| formula | space group | experimental value | functional | E_f [eV atom⁻¹] |
|---|---|---|---|---|
| Ag₃Au₅Pt₄ | P6̄2m | - | r2SCAN meta-GGA | 0.00 |
| CoFe₂Si₃ | Cmmm | - | r2SCAN meta-GGA | -0.27 |
| Al₂N₆W₃ | Cmcm | - | r2SCAN meta-GGA | -0.87 |
| CsGaTa₉Te₄ | P4/mmm | - | r2SCAN meta-GGA | -0.24 |
| Cu₃Ni₁₆O₁₉ | R3 | - | r²SCAN+U | -1.14 |
| NbO₄Sn₂ | P4₂/m | - | r2SCAN meta-GGA | -1.97 |
| Ge₁₆MoSi₃₂Sn₁₅ | P4̄ | - | r2SCAN meta-GGA | 0.13 |
| La₆MoO₁₂ | R3̄ | - | r2SCAN meta-GGA | -3.45 |
| PbBiMn2AlO8 | Cm | - | r²SCAN+rVV10 | -2.06 |
| Ca₃GeSSe₃ | P2₁ | - | r²SCAN+rVV10 | -1.82 |
| Ca₂Se₅Tb₂ | P3̄m1 | - | r²SCAN+rVV10 | -2.22 |
| sphalerite-type CdSe | - | CdSe (α, P63mc): formation enthalpy -139 kJ/mol (298.15 K, from vapour pressure at 813-1013 K, Knudsen effusion) | HSEsol | -0.73 |
| B₂₀LiN₂₀ | P1̄ | - | r²SCAN+D4 | -1.33 |
| NaO₄ScSn | P2₁/c | - | r2SCAN meta-GGA | -2.59 |
| MoTeO6 | Pc | - | r2SCAN meta-GGA | -1.49 |
| NaPd₂ | P6₃/mmc | - | r2SCAN meta-GGA | -0.14 |
| B₂CaHfO₆ | R3̄ | - | r2SCAN meta-GGA | -3.21 |
| La₂N₄ScZr | P3̄m1 | - | r2SCAN meta-GGA | -1.73 |
| Ba₆Ga₂O₁₂Te | C2/m | - | r²SCAN+rVV10 | -2.61 |
| Ca8Au3Si12 | Amm2 | - | r2SCAN meta-GGA | -0.62 |
| C₄Hf₃Sc | C2/m | - | r2SCAN meta-GGA | -0.92 |
| Th3Te | P4/nmm | - | r2SCAN meta-GGA | -0.45 |
| SSb | P2₁/c | - | r²SCAN+rVV10 | -0.22 |
| Al₂La₄O₉ | P2₁/c | - | HSE06 hybrid DFT | -3.48 |
| SnTe₂₄Zn₂₃ | P4̄m2 | - | r²SCAN+rVV10 | -0.49 |
| H₃ORb₈ | R3̄m | - | r²SCAN+rVV10 | -0.40 |
| H₂O₄SiZn | Pc | - | r²SCAN+D4 | -1.90 |
| FeSi | Pm-3m | FeSi (P213): formation enthalpy -76.9 kJ/mol (298 K) | r2SCAN meta-GGA | -0.27 |
| K15N16HO16F32 | Cm | - | r²SCANh | -1.39 |
| CdGa₂Se₄ | R3 | - | r²SCAN+rVV10 | -0.71 |
| Al₂C | P6₃/mmc | - | r2SCAN meta-GGA | -0.07 |
| HP₃Si₂ | Cc | - | r2SCAN meta-GGA | -0.10 |